First-principles data

| Compound | Symmetry | System | Theory | Remark | Result |
|---|---|---|---|---|---|
| La2AuCu | Pm | - | PET-OMat-S (machine-learned potential) | - | shear modulus (Hill average) 8.23 GPa; Young's modulus (Hill average) 23.47 GPa; Poisson's ratio (Hill average) 0.426; longitudinal speed of sound in a polycrystal 2.752 km/s; transverse speed of sound in a polycrystal 0.990 km/s; elastic Debye temperature 112.2 K |
| RuPt2RhAl2 | P-4m2 | - | PBEsol | - | density of states within about 0.2 eV of the Fermi level 1.076 states/eV per atom; Drude plasma energy (mean over directions) 4.707 eV; Drude plasma energy (in the basal plane) 5.348 eV; Drude plasma energy (along c) 3.043 eV; resistivity times mean free path, ρλ (mean over directions) 8.954 10⁻¹⁶ Ω m²; resistivity times mean free path, ρλ (in the basal plane) 7.130 10⁻¹⁶ Ω m² |
| Li4SrBi2 | R-3m | - | r2SCAN | - | volume 24.5 Å³ per atom |
| HfAu2 | I4/mmm | - | PBEsol | - | density of states within about 0.2 eV of the Fermi level 0.485 states/eV per atom; mean Fermi velocity 3.034 10⁵ m/s; shear modulus (Hill average) 39.51 GPa; Young's modulus (Hill average) 110.4 GPa; elastic constant C11 191.9 GPa; elastic constant C12 186.7 GPa |
| CdPb3Te4 | Pmm2 | on the lattice of CdHg3Te4 | r2SCAN | without LO-TO splitting | top optical phonon 179 cm⁻¹ |
| Ag2MgSiO4 | I-42m | - | HSE06 | - | energy of formation -1.79 eV per atom |
| RbKNa2SeS | Imm2 | - | HSE06 | - | theoretical smallest direct gap 3.157 eV |
| TiInSb | P4/nmm | - | r2SCAN | - | density 7.220 g/cm³; mean distance to the nearest neighbour 2.863 Å; lattice constant a 3.976 Å; lattice constant c 8.276 Å; mean distance from the In site to its 8 nearest neighbours 2.938 Å |